Simulation summary

PET-OMat-S (machine-learned potential) predicts that V5Al4 (I4/mmm) has a volume of 14 Å³ per atom.
PBEsol gives Sn2Pb3STe4 (C2/m) a volume of 31 Å³ per atom.